crystal  symmetry  theory  result
CaFe₂ScN₃  P4₂/mmc  r2SCAN  density 4.26 g/cm³; cohesive energy 5.21 eV/atom
Zr₃V₅Bi  Ama2  r2SCAN  density 7.39 g/cm³; energy above competing phases 93 meV/atom; cohesive energy 4.80 eV/atom; states at Fermi level 0.91 per eV per atom
Ni2SiO5  P-1  r2SCAN+U  density 4.23 g/cm³; energy above competing phases 106 meV/atom; states at Fermi level 0.06 per eV per atom
Sr₂MgAlN₃  P2₁/c  r2SCAN  density 4.25 g/cm³; energy above competing phases 12 meV/atom; cohesive energy 4.40 eV/atom
Ga2AlB3  Immm  r2SCAN  density 3.80 g/cm³; energy above competing phases 237 meV/atom; cohesive energy 4.44 eV/atom; states at Fermi level 0.36 per eV per atom
TiGeRuO₆  P2₁  r2SCAN  density 5.80 g/cm³; energy above competing phases 10 meV/atom; cohesive energy 5.65 eV/atom
LiAgGeO₂  I4̄  r2SCAN  density 4.84 g/cm³; energy above competing phases 274 meV/atom; cohesive energy 4.08 eV/atom
LiFeGeO₄  Pc  r2SCAN+U  density 3.65 g/cm³; energy above competing phases 60 meV/atom
Sc2GaO4  Immm  r2SCAN  density 4.30 g/cm³; energy above competing phases 307 meV/atom; cohesive energy 6.13 eV/atom
VNi₃P₃  P2₁/m  r2SCAN+rVV10  density 6.12 g/cm³; energy above competing phases 125 meV/atom; cohesive energy 4.85 eV/atom; states at Fermi level 0.52 per eV per atom
BaMnO2  C2/c  r2SCAN  density 5.76 g/cm³; energy above competing phases 25 meV/atom; cohesive energy 5.14 eV/atom
Ni₂CrOsO₆  R3̄  r2SCAN+U  density 7.37 g/cm³; energy above competing phases 77 meV/atom